DFT results

* NaPd₄As₃ (Imm2): r²SCAN unscreened Drude plasma energy 3.99 eV, minimum Drude plasma frequency over polarization directions 3.37 eV, first (lowest) plasmon energy 15.98 eV, plasmonic figure of merit −ε′/ε″ at 633 nm 0.11, solar energy absorption of an opaque layer 41 %, fraction of daylight transmitted by a 10-nm-thick film 28 %
* CaLa₂MgCo (P4/mmm): r²SCAN unscreened Drude plasma energy 3.20 eV, minimum Drude plasma frequency over polarization directions 2.88 eV, first (lowest) plasmon energy 10.78 eV, plasmonic figure of merit −ε′/ε″ at 633 nm 0.34, solar energy absorption of an opaque layer 40 %, fraction of daylight transmitted by a 10-nm-thick film 31 %
* CeAuIn (P-62m): r²SCAN unscreened Drude plasma energy 2.60 eV, minimum Drude plasma frequency over polarization directions 1.96 eV, first (lowest) plasmon energy 12.33 eV, plasmonic figure of merit −ε′/ε″ at 633 nm 0.19, solar energy absorption of an opaque layer 44 %, fraction of daylight transmitted by a 10-nm-thick film 26 %
* SrCa₅Ga₆ (Cmmm): r²SCAN unscreened Drude plasma energy 5.59 eV, minimum Drude plasma frequency over polarization directions 4.33 eV, first (lowest) plasmon energy 11.25 eV, plasmonic figure of merit −ε′/ε″ at 633 nm 1.1, solar energy absorption of an opaque layer 31 %, fraction of daylight transmitted by a 10-nm-thick film 41 %